SnS2 (tin(IV) sulfide) (I-42d, tetragonal) was studied in LAK (remark: doubtful: it includes the strain energy of another functional's geometry), where its structural energy difference relative to the Fd-3m form equals 27.38 meV/atom.